1. co-substituted layered hexagonal Al0.75Sc0.25N (no buckling allowed) with Ti at a cation fraction of 8.33% and C at an anion fraction of 8.33%, fully relaxed Al32Sc12Ti4C4N44 supercell, one special quasi-random structure: LDA (remark: not checked against measurements) energy relative to the wurtzite phase 42.9 meV per formula unit
2. reaction of Al(CH3CH(CH2)CH3)3Cl* with RuCl3* to give Al(CH3CH(CH2)CH3)2Cl* and Ru(CH3CH(CH2)CH3)Cl3* on the Al/Ru-terminated (110) surface of RuAl: harmonic transition-state theory on r²SCAN+rVV10//rev-vdW-DF2 (remark: the same calculation in rev-vdW-DF2 missed its lab check on barriers; the slab's lower magnetic state isn't used) log10 of the forward rate constant in s⁻¹ (200 °C, per site at unit coverages) 6.1, log10 of the forward rate constant in s⁻¹ (300 °C, per site at unit coverages) 7.2, log10 of the forward rate constant in s⁻¹ (400 °C, per site at unit coverages) 7.9, log10 of the backward rate constant in s⁻¹ (300 °C, per site at unit coverages) -9.4